Computed values

Q: What does LDA give for VGaF₃ in Pm3̄m, no. 221?
A: The largest single-site spin moment (m_max) is 2.098 μB.

Q: What does HSE06 give for Cr₂MoMnO₈ in Cm, no. 8?
A: The largest single-site spin moment (m_max) is 3.428 μB.

Task: estimate the r2SCAN result for CsAuMnTe2 in Cmme (spins parallel).
Answer: largest single-site spin moment (m_max) 4.399 μB

Q: What does r2SCAN+rVV10 give for BaIrPtO₆ in P312, no. 149 (+1% biaxial strain parallel to (0001))?
A: The largest single-site spin moment (m_max) is 1.373 μB.